Calculated properties

[r2SCAN] Hf (space group P63/mmc), B–vacancy complex, B coordinated by 6 Hf: B vibrational energy ħω (lowest of three modes, frozen host lattice) = 69 meV, energy quantum of the second-highest of the three localised boron vibrations with the host held fixed = 73 meV, highest vibrational mode energy ħω of B (host atoms fixed) = 75 meV
[rev-vdW-DF2//r2SCAN+rVV10] Si(100)-p(2×2) + 1.7 S/nm², adsorbed on the bare buckled-dimer surface, periodic surface cell, 1.18 nm² in area (remark: r2SCAN+rVV10 missed its lab check on level shifts): vacuum level offset between the modified and unmodified surfaces (modified minus unmodified), referenced to the bulk-like region of the slab = 0.14 eV
[TASK on r2SCAN geometries] F-43m ZnSe host with chlorine incorporated at 1.56% of the selenium lattice positions (3.4×10²⁰ cm⁻³), neutral dopants in a periodic supercell, undoped r2SCAN lattice parameters, without SOC (remark: the same calculation in HSE06 missed its lab check): Fermi energy E_F above the valence-band maximum (VBM) = 3.516 eV, blue shift of the absorption edge = 0.785 eV, electron optical effective mass = 0.328 mₑ, bare plasma frequency ω_p = 1.20 eV
[r2SCAN+rVV10] α-cristobalite SiO2(101) with 2.4 OSiMe3 and 2.4 OH per nm², O atom (in a molecule with no bond to the surface; bonded to C; accepting an H bond from O) of intact adsorbed butanal, coverage 0.61 per nm² (remark: one of several forms of this termination; at best metastable, as a reacted form is lower): bonded O–C distance = 1.22 angstrom, H···A hydrogen-bond length (accepted from O) = 1.69 angstrom, height z (z = 0 at the top heavy atom of the adsorbate-free surface) = -1.7 angstrom
[r2SCAN+rVV10] F-covered Pd(111) at a coverage of 5.1 F atoms/nm², starting from the clean surface, periodic surface cell, 0.79 nm² in area (remark: its electronic state is in doubt; r2SCAN+rVV10's magnetism here may be an artefact): average net Bader charge of F adatoms in fcc hollows, each bound to 3 Pd = -0.63 e, average d(F–Pd) (added F at fcc site, bound to 3 Pd) = 2.227 angstrom
[harmonic transition-state theory on RPBE//rev-vdW-DF2] reaction MoH2Cp2* → MoH2(Cp)* + (Cp)* on Mo(110) precovered with 1.7 (Cp) per nm², slab area 1.75 × 10⁻¹⁴ cm² per cell (remark: an adsorbate's ring lies on the surface, and has nearly left its metal; may be too fast, as any rise to the separated fragments isn't counted): log10 of the forward rate constant in s⁻¹ at 200 °C = 10.7, log10 of the forward rate constant in s⁻¹ at 300 °C = 11.1, log10 of the forward rate constant in s⁻¹ at 400 °C = 11.4
[RPBE] W (space group Im-3m), ordered alloy with La substituting for 1 of 16 W atoms, W15La cell in Pm-3m, no net charge, uniaxial-stress tension in [100], other stress components zero (remark: not checked against measurements; earlier instabilities weren't tested): ideal tensile strength (ITS, first local maximum in true stress) = 21.4 GPa, critical engineering strain ε_c at peak tensile stress = 11.1 %, ideal tensile strength change (σ_alloy − σ_host)/σ_host = -22.0 %
[r2SCAN] zinc-blende ZnTe, Sn atom occupying a Zn lattice site, spin state with total moment 0 μB for defect charge +2 and 1 μB for defect charge +1 (remark: such energies were too low in their lab check): vertical transition energy for radiative electron capture, initial charge state +2 = 1.09 eV, vertical optical ionization energy, electron to the conduction band, initial charge state +1 = 1.67 eV, vertical luminescence energy for valence-band hole capture, initial defect charge +1 = 0.13 eV, vertical absorption energy for exciting a valence band electron to the defect at charge +2 = 0.71 eV
[r2SCAN] Ga-Zn-O in the amorphous phase (Ga:Zn at. ratio 2:1), Ga atom (bonded to 4 O; 3.94 Å from the defect) at interstitial H (charge +1; as a hydroxyl; nearest metals Ga at 2.3 Å, Ga at 2.4 Å, Ga at 2.6 Å, Ga at 3.3 Å and Ga at 3.3 Å) (remark: not checked against measurements; a learned potential made the glass; without the cell's charged background, about 0.2 eV higher per unit of positive charge; with the core hole its sign may differ): initial-state contribution to the Ga 1s binding energy shift from the average over Ga atoms in the defect-free film = 0.11 eV, initial-state Ga 1s core-level binding energy shift relative to the same atom in the defect-free structure = -0.04 eV
[a mean-field microkinetic model on rev-vdW-DF2 (worse than guessing on published processes)] thermal ALD of CuAl on Al/Cu-terminated η2-CuAl(001) (axes b < c < a) from Cu(hfac)(vtms), then Al(CH3CH(CH2)CH3)3, doses: 10 Pa for 2 s then 100 Pa for 10 s, with 5 s purges, hfac: hexafluoroacetylacetonate, vtms: vinyltrimethylsilane, SiC5H12 (remark: this model missed its lab check; the precursor already loosens a ligand as it lands; the model has no sink for the precursor's carbon, so any that stays limits growth; saturation is unsure, as dense layers rebuild the surface; no growth of CuAl, with solid Al2O3 favoured; that may be false, as this functional puts deposition too far uphill; the co-reactant alone keeps depositing its own metal): net GPC (Al, 100 °C) = 0.00 atoms/nm², net GPC (Cu, 100 °C) = 0.00 atoms/nm², net GPC (Al, 200 °C) = 0.00 atoms/nm², net GPC (Cu, 200 °C) = 0.00 atoms/nm²
[RPBE//rev-vdW-DF2] reaction Ru(CH2CHCHCH2)(PhEt)(g) + 26/3 O3(g) → Ru(s) + 12 CO2(g) + 6 H2(g) + 2 H2O(g), PhEt: ethylbenzene (remark: this method missed its lab check, putting depositions too far uphill): E_elec(products) − E_elec(reactants) = -64.60 eV, free energy of reaction, ΔG_r, at 200 °C and a partial pressure of 1 bar for each gas = -71.61 eV, free energy of reaction, ΔG_r, at 300 °C and a partial pressure of 1 bar for each gas = -72.93 eV, free energy of reaction, ΔG_r, at 400 °C and a partial pressure of 1 bar for each gas = -74.25 eV
[PBEsol] isolated Cu adatom at the A step of stepped Re(0001) (square microfacet): adatom energy at the step bottom relative to the terrace = -0.778 eV
[r2SCAN with half a core hole] amorphous In-Ga oxide (In:Ga = 3:1), O atom (neighbours Ga at 2.10 Å (which has 5 O), In at 2.20 Å (5 O), In at 2.21 Å (5 O), In at 2.21 Å (6 O)), defect-free, quenched sample 8, 1 eV broadening, energy scale calibrated to ZnO's measured peak (remark: such values missed their lab check; a learned potential made the glass): O K-edge XANES onset energy at σ = 0.25 Mb = 531.93 eV, center of gravity of the O K-edge absorption from 528 to 548 eV = 538.40 eV, O K-edge XANES peak energy (peak 1 of 3) = 533.9 eV, position of the 2nd of 3 oxygen K-edge absorption peaks = 536.4 eV, energy of the 3rd of 3 peaks in the O K-edge XAS spectrum = 539.4 eV
[r2SCAN] tetragonal BaTiO3 (space group P4mm), Pd on Ti's site (remark: the perfect host is probably unstable at 0 K): distance between Pd and its nearest neighbor O in the 0 charge state = 2.00 angstrom, off-center displacement of Pd (charge state 0) = 0.14 angstrom, distance between Pd and its nearest neighbor O in the -1 charge state = 2.03 angstrom, off-center displacement of Pd (charge state -1) = 0.10 angstrom, distance between Pd and its nearest neighbor O in the -2 charge state = 2.15 angstrom, off-center displacement of Pd (charge state -2) = 0.10 angstrom
[r2SCAN] F-43m SiGe with [S_Si] = 1.5×10²¹ cm⁻³ (6.25% of Si sites), ordered alloy phase, neutral dopant superlattice, r2SCAN cell parameters of the undoped host, -43m symmetry at the dopant, SOC excluded (remark: not checked against measurements; another form is close in energy, and other methods may prefer it; its carriers are neither clearly free nor bound): conduction band energy at the L point with respect to the CBM in the pristine host = 0.421 eV
[optB88-vdW//rev-vdW-DF2] CH3CH2I(ads) → CH2CH2I(ads) + H(ads) on Rh(111) at an I precoverage of 5.0 nm⁻², slab area 1.01 × 10⁻¹⁴ cm² per cell (remark: the same calculation in rev-vdW-DF2 missed its lab check on clean surfaces' barriers; an adsorbed state may be short-lived): E_a,rev (from separately adsorbed products) = 0.51 eV
[r2SCAN] amorphous In-Ga oxide (In:Ga = 1:2), Ga atom (bonded to 5 O; 2.83 Å from the defect) at an O vacancy (charge 0; the missing O was bonded to 1 In and 2 Ga; nearest metals Ga at 1.2 Å, In at 2.2 Å, Ga at 2.6 Å, Ga at 2.8 Å and Ga at 3.5 Å) (remark: not checked against measurements; a learned potential made the glass; with the core hole its sign may differ): initial-state contribution to the Ga 1s binding energy shift from the average over Ga atoms in the defect-free film = -0.37 eV, initial-state Ga 1s core-level binding energy shift relative to the same atom in the defect-free structure = -0.05 eV
[r2SCAN] amorphous In-Ga-Zn oxide (In:Ga:Zn = 3:1:1), O atom (bonded to 3 In at 2.07 to 2.11 Å), defect-free, quenched sample 8 (remark: such values missed their lab check; a learned potential made the glass): ¹⁷O quadrupole coupling constant (C_Q) = 4.37 MHz, asymmetry parameter of the nuclear quadrupole interaction = 0.25
[r2SCAN+rVV10] SiH2(NHtBu)2 adsorbed on bare β-Si3N4(0001), molecular adsorbate, areal density 0.67 nm⁻² (remark: not checked against measurements; partly dissociated, with a bond stretched by over 18%; the surface is metastable, as it has a lower form; at best metastable, as a reacted form is lower in r2SCAN+rVV10): electronic adsorption energy ΔE_ads, exothermic negative = -5.66 eV
[r2SCAN] 4H-SiC (space group P63mc), complex of a Ti atom occupying a Si lattice site and F at an interstitial site, 4H structure, charge state +1, at the silicon site coordinated by 4 carbon atoms at 1.88 to 1.89 Å (remark: such values missed their lab check): defect-induced change in the 2p binding energy of one silicon atom 3.3 Å from the center of the defect (initial-state model, relative to the perfect crystal) = 0.30 eV, average change in carbon 1s binding energy from its perfect-crystal value for 3 atoms 3.6 Å from the defect center (initial-state approximation) = 0.46 eV, defect-induced change in the 2p binding energy of one silicon atom 5.0 Å from the center of the defect (initial-state model, relative to the perfect crystal) = 0.71 eV
[RPBE//rev-vdW-DF2] Si2Cl6* → 2 SiCl3* at the Ni/Si-terminated NiSi(111) surface covered beforehand by 2.6 PF3 per square nanometre, slab area 1.16 × 10⁻¹⁴ cm² per cell (remark: only an estimate, as no saddle converged; further bonds break past the saddle; the reactant is unbound in this method, so this means little): transition-state energy relative to the adsorbed reactant = 3.13 eV
[transition-state theory with Eckart tunneling on PW6B95-D3(BJ)//ωB97X-D3(BJ)] the gas-phase protolysis MoOCl4 + CH3SH → MoO(CH3S)Cl3 + HCl (remark: the same calculation in ωB97M-V missed its lab check on rates): log₁₀[k_∞(100 °C)/(cm³ molec⁻¹ s⁻¹)] = -16.1, log₁₀[k_∞(200 °C)/(cm³ molec⁻¹ s⁻¹)] = -15.7, log₁₀[k_∞(300 °C)/(cm³ molec⁻¹ s⁻¹)] = -15.5, log₁₀[k_∞(400 °C)/(cm³ molec⁻¹ s⁻¹)] = -15.3
[LAK on r2SCAN geometries] non-crystalline In–Ga–Zn oxide with [In]:[Ga]:[Zn] = 5:1:3, O atom (bonded to 4 In; 2.83 Å from the defect) at interstitial H (charge -1; as a hydroxyl; nearest metals In at 2.5 Å, In at 2.5 Å, Zn at 2.5 Å, In at 2.6 Å and In at 2.7 Å) (remark: such values missed their lab check; a learned potential made the glass; it may ionize in a larger cell; metals trap two of the electrons, and in HSE06 such forms are almost never as stable as charge +1; includes a lasting rearrangement of the glass; the sign means little, as η is near 1): ¹⁷O quadrupole coupling constant (C_Q) = -1.06 MHz
[rev-vdW-DF2] interstitial H atom beneath the Mo3Si(110) surface with Si termination, hydrogen overlayer of 10.3 atoms/nm² (7 per cell), most loosely bound atom at its most stable interstitial site 2.15–4.3 Å deep, others left adsorbed: H height above the topmost atoms of the clean surface = -4.08 angstrom, distance from the hydrogen atom to its nearest molybdenum neighbor = 1.80 angstrom, distance from H to its nearest H neighbor in the adlayer = 5.06 angstrom, H Bader charge = -0.45 e
[r2SCAN+rVV10] HBr adsorbed on bare anatase TiO2(001), coverage 0.78 per nm², reacted: split into Br (on Ti) and H (on O), 1 Br-H bond opened (remark: not checked against measurements; the real surface's reconstruction is left out; the surface is metastable, as it has a lower form; other products may be lower): reactive adsorption energy relative to the gas-phase molecule (negative = exothermic) = -2.28 eV
[TASK] Cu replacing In near the interface of an amorphous HfO2 layer on amorphous In2O3, 3.2 Å into the a-In2O3 from interface 1 (remark: one site in one model; shallow levels aren't counted; includes a wider rearrangement of the stack): stable charge state at the VBM of amorphous In2O3 = 3 e, q(E_F = E_CBM), a-In2O3 = -1 e
[RPBE//r2SCAN+rVV10] δ-ZnCl2(100), reaction Zn* + 2 Cl* + Htfac(g) → Zn vacancy + ZnCl(tfac)(g) + HCl(g) (tfac = trifluoroacetylacetonate) at a top Zn atom (originally bonded to 4 Cl), 1.82 nm² cell (remark: r2SCAN+rVV10 missed its lab check on which materials etch): ΔE_rxn per atom removed (overall reaction) = 1.54 eV
[harmonic transition-state theory on r2SCAN+rVV10//rev-vdW-DF2] SiH3N(CH3)2* → N(CH3)2* + SiH3* on PF3-precovered (4.3 nm⁻²) Co/Si-terminated CoSi(100), slab area 1.17 × 10⁻¹⁴ cm² per cell (remark: the same calculation in rev-vdW-DF2 missed its lab check on clean surfaces' barriers; an adsorbed state may be short-lived; only an estimate, as no saddle converged; the slab's lower magnetic state isn't used; may be too fast, as any rise to the separated fragments isn't counted): log10 of the forward rate constant in s⁻¹ at 200 °C = -9.2, log10 of the forward rate constant in s⁻¹ at 300 °C = -5.6, log10 of the forward rate constant in s⁻¹ at 400 °C = -3.2
[r2SCAN-D4/SMD//B3LYP-D4] cleavage of the Sn–O bond in the tin-oxo resist model cluster Sn(CH3)(OH)2-OSn(OH)2CH3 by aqueous HF, alternative path (not the lowest found) with the incoming ligand adding to the metal first, 3 extra explicit waters, 1 M etchant (remark: this method missed its lab check; the metal has fewer neighbors than in many solids, so may react far more easily than its film; the metal may hold too few waters; ωB97M-V's barriers on metals are below measured ones; forms with a further bridge, which can be much lower, were left out): effective activation Gibbs energy at 25 °C (maximum rise above the lowest preceding minimum, reactants included) = 25.2 kJ mol⁻¹
[r2SCAN+rVV10] a shorted capacitor of polar (Pca21) Hf0.5Zr0.5O2 (001) between CoAl(110) electrodes, 8 cation planes thick, ordered alloy, CsCl-type CoAl strained to fit the film, abrupt single-domain model, polarization counted from cubic fluorite, polarized from bottom to top, with one O vacancy in the outermost layer at the bottom interface, one per 79 Å², neutral cell, planes counted from the interface that the polarization points away from (remark: not checked against measurements; the electrode is strained by up to 6.9%): defect-induced band shift in cation layer 1 with respect to the Fermi level = 0.15 eV, defect-induced band shift in cation layer 2 with respect to the Fermi level = 0.10 eV, defect-induced band shift in cation layer 3 with respect to the Fermi level = 0.10 eV, defect-induced band shift in cation layer 4 with respect to the Fermi level = 0.08 eV, defect-induced band shift in cation layer 5 with respect to the Fermi level = 0.06 eV, defect-induced band shift in cation layer 6 with respect to the Fermi level = 0.04 eV
[HSE06] silicon substituted for carbon near the interface of SiO2 with the (1-100) face of 4H-SiC, 0.7 Å into the 4H-SiC from interface 1, at a site bonded to 4 Si, Fermi level at the VBM of 4H-SiC, against Si and graphite (remark: one site in one model; includes a wider rearrangement of the stack; not checked against measurements): formation energy, charge state +4 = 2.83 eV, formation energy, charge state +3 = 2.45 eV, formation energy, charge state +2 = 2.18 eV, formation energy, charge state +1 = 2.83 eV
[r2SCAN-D4//ωB97X-D3(BJ)] homogeneous gas-phase protolytic reaction between NbClF4 and HCl producing NbCl2F3 and HF (remark: the same calculation in ωB97M-V missed its lab check on transition metals' reaction enthalpies): ΔH_rxn at 298 K = 31.1 kJ mol⁻¹